{"formula": "ReMo3O12", "sg": "Im-3m", "xc": "PBEsol+U", "lowest zone-centre optic mode frequency (negative when imaginary) [cm⁻¹]": -143.3}
{"formula": "V₂GaS₄", "sg": "Fd-3m, #227", "xc": "PBEsol", "remark": "not the ground state", "lowest zone-centre optic mode frequency (negative when imaginary) [cm⁻¹]": -89.66}
{"formula": "LiCu₄S₄", "sg": "P-3m1, #164", "xc": "PET-OMat-S (machine-learned potential)", "lowest zone-centre optic mode frequency (negative when imaginary) [cm⁻¹]": 23.83}
{"formula": "TiTaAl", "sg": "P6₃/mmc, #194", "xc": "PBEsol", "lowest zone-centre optic mode frequency (negative when imaginary) [cm⁻¹]": 117.5}
{"formula": "C₁₁H₂₄Cl₆In₂Te₂", "sg": "P-1, #2", "xc": "rVV10", "lowest zone-centre optic mode frequency (negative when imaginary) [cm⁻¹]": 22.07}
{"formula": "LaTiAgN", "sg": "Cmcm, #63", "xc": "SevenNet-l3i5 (machine-learned potential)", "lowest zone-centre optic mode frequency (negative when imaginary) [cm⁻¹]": 15.31}
{"formula": "AuInO₂", "sg": "R-3m, #166", "xc": "MACE-MPA-0 (machine-learned potential)", "lowest zone-centre optic mode frequency (negative when imaginary) [cm⁻¹]": 84.86}
{"formula": "Pd₆Au₅Ag", "sg": "P2/m, #10", "xc": "EAM (force field)", "lowest zone-centre optic mode frequency (negative when imaginary) [cm⁻¹]": 55.88}
{"formula": "ZnPt₄Ni₂Pd₂", "sg": "Imm2, #44", "xc": "PET-OMat-S (machine-learned potential)", "lowest zone-centre optic mode frequency (negative when imaginary) [cm⁻¹]": 86.29}
{"formula": "InSbP2O8", "sg": "C2/m", "xc": "SevenNet-0 (machine-learned potential)", "lowest zone-centre optic mode frequency (negative when imaginary) [cm⁻¹]": -34.29}
{"formula": "Cs2SiF6", "sg": "Fm-3m", "case": "on the lattice of Cs2GeF6", "xc": "PBEsol", "lowest zone-centre optic mode frequency (negative when imaginary) [cm⁻¹]": 55.67, "mean clamped-ion dielectric constant": 2.016, "mean long-wavelength refractive index": 1.420, "birefringence (ne − no)": 0.000, "experiment": "unstrained Cs2SiF6 (Fm-3m): refractive index 1.3847 (at 589 nm)"}
{"formula": "half-Heusler MgCuSb", "xc": "PBEsol", "lowest zone-centre optic mode frequency (negative when imaginary) [cm⁻¹]": 165.5}
{"formula": "NaAuSe", "sg": "Cmcm", "xc": "PET-MAD-S 1.6 (machine-learned potential)", "lowest zone-centre optic mode frequency (negative when imaginary) [cm⁻¹]": 15.06}
{"formula": "WCoFe6", "sg": "Fmmm", "xc": "EAM (force field)", "remark": "doubtful: it relaxed to a cell whose proportions differ from the given one's by over 8%", "lowest zone-centre optic mode frequency (negative when imaginary) [cm⁻¹]": -82.24}
{"formula": "Ag₂B₂S₂TeSe", "sg": "C2, #5", "xc": "PBEsol", "lowest zone-centre optic mode frequency (negative when imaginary) [cm⁻¹]": 48.92, "mean clamped-ion dielectric constant": 10.21, "mean long-wavelength refractive index": 3.195}
{"formula": "Sc2GeSe4", "sg": "Fd-3m", "xc": "GAM", "lowest zone-centre optic mode frequency (negative when imaginary) [cm⁻¹]": 70.43}
{"formula": "Cu₂ZnPbS₄", "sg": "Ama2, #40", "xc": "MACE-MPA-0 (machine-learned potential)", "lowest zone-centre optic mode frequency (negative when imaginary) [cm⁻¹]": 41.17}
{"formula": "Mg₂PtAl", "sg": "P6₃/mmc, #194", "xc": "PET-OMat-S (machine-learned potential)", "lowest zone-centre optic mode frequency (negative when imaginary) [cm⁻¹]": 69.76}
{"formula": "CdMg₅SSe₅", "sg": "P3m1, #156", "xc": "PBEsol", "lowest zone-centre optic mode frequency (negative when imaginary) [cm⁻¹]": 28.12}
{"formula": "Ir₇Sn", "sg": "Fm-3m, #225", "xc": "PBEsol", "lowest zone-centre optic mode frequency (negative when imaginary) [cm⁻¹]": 90.21}
{"formula": "MnFe₈Ni₃", "sg": "Pmmm, #47", "xc": "r2SCAN", "lowest zone-centre optic mode frequency (negative when imaginary) [cm⁻¹]": 133.5}
{"formula": "Pd₂BiTe₃", "sg": "P-3m1, #164", "xc": "PBEsol", "lowest zone-centre optic mode frequency (negative when imaginary) [cm⁻¹]": 62.49}
{"formula": "ZrNbPt₁₂Sb₂", "sg": "I4/mmm, #139", "xc": "PET-OMat-S (machine-learned potential)", "lowest zone-centre optic mode frequency (negative when imaginary) [cm⁻¹]": 36.00}
{"formula": "CsScTe₂", "sg": "Ama2, #40", "xc": "PET-OMAD-S (machine-learned potential)", "lowest zone-centre optic mode frequency (negative when imaginary) [cm⁻¹]": 20.90}
{"formula": "C6Cl4S4", "sg": "P21/c", "xc": "HSE06+D3(BJ)", "lowest zone-centre optic mode frequency (negative when imaginary) [cm⁻¹]": 22.66}
{"formula": "CoAg₂AuIn₂", "sg": "P-4m2, #115", "xc": "MACE-MPA-0 (machine-learned potential)", "lowest zone-centre optic mode frequency (negative when imaginary) [cm⁻¹]": 42.76}
{"formula": "CaLaRh4Ge4", "sg": "P4/mmm", "xc": "MACE-MPA-0 (machine-learned potential)", "lowest zone-centre optic mode frequency (negative when imaginary) [cm⁻¹]": 55.57}
{"formula": "Nb₆AgPd₃", "sg": "Amm2, #38", "xc": "PBEsol", "lowest zone-centre optic mode frequency (negative when imaginary) [cm⁻¹]": 50.76}
{"formula": "CuGeF₄", "sg": "C2/c, #15", "xc": "PBEsol", "lowest zone-centre optic mode frequency (negative when imaginary) [cm⁻¹]": -121.4}
{"formula": "Sr2Pd2Ag", "sg": "C2/c", "xc": "PET-OMAD-S (machine-learned potential)", "lowest zone-centre optic mode frequency (negative when imaginary) [cm⁻¹]": 66.04}
{"formula": "FeCo7", "sg": "Pmmm", "xc": "PET-OMat-S (machine-learned potential)", "lowest zone-centre optic mode frequency (negative when imaginary) [cm⁻¹]": 113.7}
{"formula": "MoGa₆", "sg": "Fm-3m, #225", "xc": "PET-OMat-S (machine-learned potential)", "lowest zone-centre optic mode frequency (negative when imaginary) [cm⁻¹]": 46.62}